Calculations on Ga_{Ge} in WMoGeSi₃ (Cm) (16.7% Ga) with DFT-r2SCAN yield a lattice parameter along the a axis of 8.551 Å, a cell length b of 3.234 Å, a cell parameter along the c axis of 6.469 Å, a ⟨d⟩ from the doped site to its 10 NNs of 2.658 Å and a relative change in mean atomic volume of -0.024 %.
With DFT-PBEsol, we obtain for In_{Al} in B3 AlP (1 in 16) a lattice parameter along the a axis of 5.492 Å, a ⟨d⟩ from the doped site to its 4 NNs of 2.516 Å and a relative change in mean atomic volume of 1.308 %.
Calculations on AgInCr₄Se₈ (F4̄3m) with DFT-PBEsol yield a lattice parameter along the a axis of 10.64 Å.
Calculations on Ga_{Si} (next to 4 Ge) in GeSi₂C₂Sn (P3m1) (8.33% Ga) with DFT-PBEsol yield a lattice parameter along the a axis of 3.471 Å, a cell parameter along the c axis of 17.79 Å, a ⟨d⟩ from the doped site to its 4 NNs of 2.342 Å and a relative change in mean atomic volume of -0.187 %.
With DFT-PBEsol, we obtain for Mg₄CoO₅ (R3̄m) a lattice parameter along the a axis of 2.964 Å and a cell parameter along the c axis of 36.48 Å.
With DFT-PBE, we obtain for ordered Ge₀.₅Si₄.₅C (P3m1) a lattice parameter along the a axis of 3.644 Å and a cell parameter along the c axis of 18.30 Å.
Calculations on Si_{B} (site 1 of 2) in GaB₂As₃ (P3m1) (1 in 8) with DFT-r2SCAN yield a lattice parameter along the a axis of 3.654 Å, a cell parameter along the c axis of 8.950 Å, a ⟨d⟩ from the doped site to its 4 NNs of 2.367 Å and a relative change in mean atomic volume of 4.093 %.
With DFT-PBEsol, we obtain for PtPdSi2 (Pmc21) a lattice parameter along the a axis of 3.535 Å, a cell length b of 6.004 Å, a cell parameter along the c axis of 5.548 Å, a density of 10.09 g cm⁻³, a mean distance to the closest neighbouring atom of 2.426 Å and a closest atom–atom distance of 2.412 Å.
Calculations on Ba₂LaNbO₆ (C2/m) with DFT-PBE yield a lattice parameter along the a axis of 10.60 Å, a cell length b of 6.136 Å, a cell parameter along the c axis of 6.203 Å, a density of 6.062 g cm⁻³, a mean distance to the closest neighbouring atom of 2.197 Å and a cell angle beta (conventional cell) of 125.1 °.
With DFT-PBEsol, we obtain for Al_{Ti} in TiO₂ (I4₁/amd) (under +2.4% of biaxial strain in the (001) plane, 1 in 8) a lattice parameter along the a axis of 6.042 Å, a cell parameter along the c axis of 7.912 Å, a ⟨d⟩ from the doped site to its 4 NNs of 1.762 Å and a relative change in mean atomic volume of -1.412 %.
Calculations on ordered CdS₀.₂Te₀.₈ (R3m) with DFT-PBEsol yield a lattice parameter along the a axis of 4.505 Å, a cell parameter along the c axis of 55.20 Å, a density of 5.672 g cm⁻³, a mean distance to the closest neighbouring atom of 2.726 Å and a closest atom–atom distance of 2.527 Å.
Calculations on Ta_{Ti} in TiSnS₄ (P3̄m1) (1 in 4) with PBE+D3(BJ) yield a lattice parameter along the a axis of 3.521 Å, a cell parameter along the c axis of 11.41 Å, a ⟨d⟩ from the doped site to its 6 NNs of 2.472 Å and a relative change in mean atomic volume of -0.059 %.
Calculations on S_{B} (next to 2 B, 3 Fe and 4 Ni) in FeNiB₂ (Pmn2₁) (1 in 16) with DFT-PBE yield a lattice parameter along the a axis of 3.066 Å, a cell length b of 5.391 Å, a cell parameter along the c axis of 3.950 Å, a ⟨d⟩ from the doped site to its 9 NNs of 2.171 Å and a relative change in mean atomic volume of 3.191 %.
Calculations on HfZrSi₂O₈ (I4̄m2) with DFT-PBE yield a lattice parameter along the a axis of 6.649 Å, a cell parameter along the c axis of 6.018 Å, a density of 5.666 g cm⁻³, a mean distance to the closest neighbouring atom of 1.723 Å and an average bond length from Si to its 4 closest atoms of 1.639 Å.
Calculations on Al_{Ge} (site 2 of 2) in ordered Ge₀.₇₅Si₀.₂₅O₂ (C2) (1 in 6) with DFT-r2SCAN yield a lattice parameter along the a axis of 7.139 Å, a cell length b of 7.133 Å, a cell parameter along the c axis of 6.995 Å, a ⟨d⟩ from the doped site to its 4 NNs of 1.744 Å and a relative change in mean atomic volume of 2.156 %.
With DFT-PBEsol, we obtain for Sn_{Ga} in InGa₂Al₃P₆ (Cm) (1 in 6) a lattice parameter along the a axis of 6.783 Å, a cell length b of 11.76 Å, a cell parameter along the c axis of 6.793 Å, a ⟨d⟩ from the doped site to its 4 NNs of 2.517 Å and a relative change in mean atomic volume of 1.217 %.
With DFT-PBEsol, we obtain for Pb_{Mg} in Au₃Mg₂ (P3̄m1) (16.7% Pb) a lattice parameter along the a axis of 4.525 Å, a cell parameter along the c axis of 5.654 Å, a ⟨d⟩ from the doped site to its 11 NNs of 3.088 Å and a relative change in mean atomic volume of 2.399 %.
Calculations on Ga3Al3P5As (P1) with DFT-PBE yield a lattice parameter along the a axis of 3.922 Å, a cell length b of 6.786 Å and a cell parameter along the c axis of 10.37 Å.
With DFT-PBE, we obtain for YSc₂Al₂N₅ (C2/m) a lattice parameter along the a axis of 10.38 Å, a cell length b of 3.113 Å and a cell parameter along the c axis of 7.732 Å.
With DFT-r2SCAN, we obtain for Sb_{Bi} in Ba₄Bi₃ (I4̄3d) (1 in 12) a lattice parameter along the a axis of 10.66 Å, a ⟨d⟩ from the doped site to its 8 NNs of 3.658 Å and a relative change in mean atomic volume of -0.398 %.
Calculations on Al_{Cd} (next to 2 S and 2 Te) in MgCd₂STe₂ (Imm2) (under +2% of biaxial strain in the (100) plane ({100} on the underlying tetragonal axes), 25% Al) with DFT-PBE yield a lattice parameter along the a axis of 4.304 Å, a cell length b of 4.603 Å, a cell parameter along the c axis of 19.09 Å, a ⟨d⟩ from the doped site to its 4 NNs of 2.508 Å and a relative change in mean atomic volume of -2.175 %.
With DFT-r2SCAN, we obtain for a sheet of Bi2S3 a lattice parameter along the a axis of 4.012 Å, a cell length b of 9.342 Å and a vertical distance between the top and bottom atoms of 6.355 Å.
Calculations on Te_{Cl} (next to 2 K and 4 Na) in ordered Na₀.₅K₀.₅Cl (P4/mmm) (1 in 16) with DFT-r2SCAN yield a lattice parameter along the a axis of 4.277 Å, a cell parameter along the c axis of 6.102 Å, a ⟨d⟩ from the doped site to its 6 NNs of 3.211 Å and a relative change in mean atomic volume of 2.986 %.
Calculations on Si substituting for Hf in HfO2 (P42/nmc) (under +3% of biaxial strain in the (001) plane, 12.5% Si) with DFT-PBEsol yield a lattice parameter along the a axis of 3.659 Å, a cell parameter along the c axis of 4.918 Å, a ⟨d⟩ from the doped site to its 4 NNs of 1.709 Å and a relative change in mean atomic volume of -3.158 %.